{"compound": "TaNiRh", "space_group": "No. 194", "method": "r2SCAN meta-GGA", "per-atom electron population of the occupied Ta(5d) states": 3.9, "Ta 5d-band center vs. E_F (occupied states) [eV]": -3.61, "per-atom electron population of the occupied Ni(3d) states": 8.8, "Ni 3d-band center vs. E_F (occupied states) [eV]": -2.86, "per-atom electron population of the occupied Rh(4d) states": 8.2, "Rh 4d-band center vs. E_F (occupied states) [eV]": -3.57}
{"compound": "C16 Zr2Rh", "method": "r2SCAN meta-GGA", "d_NN(Zr–Rh) [Å]": 2.80}
{"compound": "BeGeAsP", "space_group": "I212121", "method": "r2SCAN meta-GGA", "d_NN(Be–P) [Å]": 2.19, "d_NN(Be–As) [Å]": 2.25, "d_NN(Ge–P) [Å]": 2.35}
{"compound": "TaAsO4", "space_group": "No. 2", "method": "r2SCAN meta-GGA", "pressure derivative of the band gap [meV/GPa]": -3.0, "calculated V(dE_g/dV) [eV]": 0.17, "bulk modulus −V(∂P/∂V) [GPa]": 55.7}
{"compound": "NaNS2O4F2", "space_group": "No. 14", "method": "HSE06 hybrid DFT", "calculated energy gap [eV]": 7.64}
{"compound": "TlBiS2", "space_group": "R-3m", "method": "r2SCAN+rVV10", "electron effective mass for density of states calculations [m0]": 0.24, "300 K effective density of conduction-band states N_C [per cm³]": 2.9e+18, "energy separation to the next conduction band [eV]": 1.35, "effective mass (holes) [m0]": 0.25, "valence-band density-of-states effective mass [m0]": 0.23, "effective density of states in the valence band at 300 K [per cm³]": 2.8e+18}
{"compound": "PuHCl4", "space_group": "No. 2", "method": "r2SCAN+rVV10", "magnetic polarization J [T]": 0.41}
{"compound": "Y3Ni3Ge", "space_group": "No. 12", "method": "r2SCAN meta-GGA", "mean Bader basin volume V_Bader of Y [Å^3]": 16.6, "mean Bader basin volume V_Bader of Ni [Å^3]": 21.4, "mean Bader basin volume V_Bader of Ge [Å^3]": 20.6}